When an orthorhombic AlGaN2 (010) [wurtzite (10-10)]/orthorhombic Cu3AsS4 (110) stack is calculated with r2SCAN+rVV10, the W_sep is 1.03 J m-2, the shortest film–substrate distance is 1.76 Å and the potential step due to the interface dipole is -0.237 eV.
We ran r2SCAN on Fe-doped Cu at 650 K and found that its free energy of grain boundary segregation is -0.149 eV, its segregation energy at the most favourable site is -0.138 eV and its solute relaxation volume is 1.30 Å³.
When the orthorhombic OsAs2 (010)/tetragonal CuInS2 (101) heterojunction, coincidence cell 2 is calculated with r2SCAN+rVV10 with HSE06 band edges, the barrier height for holes going from OsAs2 to CuInS2 is -0.170 eV and the barrier height for electrons going from CuInS2 to OsAs2 is -0.104 eV.
We ran r2SCAN+rVV10 with HSE06 band edges on the hexagonal Sc2O2S (0001)/cubic RbCl (100) heterojunction and found that its barrier height for holes going from Sc2O2S to RbCl is 1.62 eV and its barrier height for electrons going from RbCl to Sc2O2S is -1.43 eV.
We ran r2SCAN+rVV10 on a hexagonal Ti (0001)/cubic InAs (111)A stack and found that its shortest film–substrate distance is 2.48 Å and its potential step due to the interface dipole is 0.556 eV.
When MoTe2 on WSeTe is calculated with HSE06 with r2SCAN's spin-orbit shift, the calculated band gap Eg of WSeTe is 1.49 eV and the calculated band gap Eg of MoTe2 is 1.37 eV.
We ran r2SCAN+rVV10 on P63/mmc WS2(0001) on R-3 MgTiO3(0001) and found that its W_sep is 0.410 J m-2, its shortest film–substrate distance is 2.80 Å and its potential step due to the interface dipole is -0.197 eV.
When a cubic Rb2Se (111)/tetragonal CuInS2 (103) stack, coincidence cell 2 is calculated with r2SCAN+rVV10, the W_sep is 0.594 J m-2, the shortest film–substrate distance is 2.56 Å and the potential step due to the interface dipole is -2.68 eV.
We ran r2SCAN+rVV10 on Fm-3m BaS(100) on Imma SiB3(100) and found that its W_sep is 1.26 J m-2, its shortest film–substrate distance is 1.96 Å and its potential step due to the interface dipole is -3.10 eV.
When a hexagonal Ti3Al (0001)/hexagonal Ti2AlC (0001) stack is calculated with r2SCAN+rVV10, the W_sep is 4.46 J m-2, the shortest film–substrate distance is 2.69 Å and the contact potential Vc is -0.363 eV.
When Zn3V on amorphous SiO2 is calculated with r2SCAN with HSE06 band edges (remark: a learned potential made the glass; doubtful), the Schottky barrier to the valence band is 5.21 eV.
We ran r2SCAN+rVV10 with HSE06 band edges on P4/nmm BiOI(001) on F-43m InP(110) and found that its barrier height for holes going from BiOI to InP is -1.70 eV and its barrier height for electrons going from InP to BiOI is -1.07 eV.
We ran r2SCAN on tetragonal Y4In2O in I4/mmm, #139 and found that its volumetric mass density is 5.66 g/cm^3, its energy relative to the most stable decomposition products is 49 meV atom⁻¹, its cohesive energy is 4.74 eV/atom and its DOS at the Fermi level is 0.17 per eV per atom.
When triclinic Li2Cu3 in P-1, #2 is calculated with r2SCAN, the incompressibility is 73 GPa.
We ran r2SCAN+rVV10 with HSE06 band edges on the cubic TaRuSb (110)/cubic Cu2O (110) heterojunction and found that its barrier height for holes going from TaRuSb to Cu2O is 1.17 eV and its barrier height for electrons going from Cu2O to TaRuSb is 0.469 eV.
We ran r2SCAN+rVV10 on a cubic MgS (100)/orthorhombic Rb2PtS2 (001) stack and found that its W_sep is 0.258 J m-2, its shortest film–substrate distance is 3.57 Å and its potential step due to the interface dipole is 0.705 eV.
When a cubic ScAl3 (111) contact to trigonal GeO2 (10-10) is calculated with r2SCAN+rVV10 with HSE06 band edges (remark: this method failed a lab check: a barrier's change between two metals on one substrate), the Schottky barrier to the conduction band is 0.461 eV and the Schottky barrier to the valence band is 4.97 eV.
We ran r2SCAN+rVV10 on Cmcm HfGe2(010) on Fm-3m Au(110), fit 4 and found that its W_sep is 2.63 J m-2, its shortest film–substrate distance is 2.67 Å and its contact potential Vc is -1.22 eV.
When a hexagonal WC (10-10)/rhombohedral CuGaO2 (01-12) stack is calculated with r2SCAN+rVV10 (remark: this method failed a lab check: work of separation), the W_sep is 2.09 J m-2.
When Fm-3m K2Se(111) on Fm-3m BaO(100) is calculated with r2SCAN+rVV10, the W_sep is 0.276 J m-2, the shortest film–substrate distance is 2.88 Å and the potential step due to the interface dipole is -0.150 eV.
When PdGe on a Cd2SeTe (110) substrate is calculated with r2SCAN with HSE06 band edges (remark: this method failed a lab check: a barrier's change between two contacts on one III–V crystal; this method failed a lab check: a barrier's change between two nitrides or other such compounds on Si or Ge), the Schottky barrier to the conduction band is -0.105 eV and the Schottky barrier to the valence band is 1.20 eV.
We ran r2SCAN on an amorphous SiO2/HfO2 stack with an oxide layer whose cations are 75% ytterbium and 25% dysprosium (remark: a learned potential made the glass) and found that its threshold voltage shift ΔVth is -0.410 V, its thickness increment Δt is 2.48 Å and its E_form per cation w.r.t. crystalline oxide is 0.125 eV.
When a cubic BaS (100)/monoclinic La2Si2O7 (100) stack is calculated with r2SCAN+rVV10, the W_sep is 0.477 J m-2, the shortest film–substrate distance is 2.63 Å and the potential step due to the interface dipole is 0.972 eV.
We ran r2SCAN+rVV10 with HSE06 band edges on I23 Bi12GeO20(100) on P3221 SiO2(01-11) and found that its barrier height for holes going from Bi12GeO20 to SiO2 is 1.73 eV and its barrier height for electrons going from SiO2 to Bi12GeO20 is -2.76 eV.
When Mo(110) on Zr-ended CaZrO3(010) (orthorhombic perovskite structure) is calculated with r2SCAN+rVV10 (remark: this method failed a lab check: a work of adhesion's change between two substrates), the W_sep is 1.91 J m-2, the work of adhesion (limited to the metal's work of cohesion) is 1.91 J m-2 and the contact angle is 116 deg.
When a cubic Ir2P (111)/hexagonal InN (10-10) stack is calculated with r2SCAN+rVV10 (remark: this method failed a lab check: work of separation), the W_sep is 2.40 J m-2.
When the AlN/AlGaN (56.25% Al) heterojunction on a (0001) GaN substrate is calculated with HSE06 with spin–orbit coupling, the barrier height for electrons going from AlN to Al0.5625Ga0.4375N is -0.720 eV, the calculated band gap Eg of AlN is 5.08 eV and the calculated band gap Eg of Al0.5625Ga0.4375N is 4.22 eV.
When Hf3Ni on amorphous SiO2 is calculated with r2SCAN with HSE06 band edges (remark: a learned potential made the glass; doubtful), the Schottky barrier to the valence band is 5.57 eV.
We ran HSE06 with spin–orbit coupling on InP/Zn0.1875Mg0.8125Se on InP(110) and found that its barrier height for holes going from InP to Zn0.1875Mg0.8125Se is 1.20 eV, its calculated band gap Eg of InP is 1.38 eV and its calculated band gap Eg of Zn0.1875Mg0.8125Se is 3.21 eV.
When triclinic In(SeO3)(OH) in P-1, #2 is calculated with r2SCAN+rVV10, the V/N is 12.7 A^3/atom.
We ran r2SCAN+rVV10 with HSE06 band edges on monolayer GeS on Ga(010) (remark: the sheet didn't stay whole; this method failed a lab check: a barrier's change between two contacts, against spectra) and found that its Schottky barrier to the conduction band is 0.961 eV and its Schottky barrier to the valence band is 1.44 eV.
We ran r2SCAN+rVV10 with HSE06 band edges on an orthorhombic NiSi (001) contact to tetragonal AlInP2 (100) [zincblende (110)] (remark: this method failed a lab check: a barrier's change between two metals on one substrate) and found that its Schottky barrier to the conduction band is 1.33 eV and its Schottky barrier to the valence band is 0.856 eV.